With r2SCAN + T-matrix and Boltzmann transport, we obtain for C-site Ir in zincblende SiC (charge +1, no free-carrier scattering, 1e20 defects/cm³) (remark: this method missed its lab check on dopants that give free carriers; the defect's scattering is probably a little low) an average rate of phonon scattering by defects at 2 THz of 10 ns⁻¹, an average rate of phonon scattering by defects at 3 THz of 1200 ns⁻¹, an average rate of phonon scattering by defects at 4 THz of 61 ns⁻¹, an average rate of phonon scattering by defects at 6 THz of 40 ns⁻¹, an average rate of phonon scattering by defects at 8 THz of 100 ns⁻¹ and an average rate of phonon scattering by defects at 12 THz of 110 ns⁻¹.